{"formula": "MoNiSi4", "sg": "R-3m", "case": "P = 2 GPa", "xc": "rev-vdW-DF2", "remark": "doubtful", "density of states within about 0.2 eV of the Fermi energy [states/eV per atom]": 0.246}
{"formula": "Bi5SbSe2Te7", "sg": "P3m1", "case": "+0.5% isotropic strain within the (0001) plane", "xc": "HSE06@PBE", "calculated minimum direct energy gap [eV]": 0.325}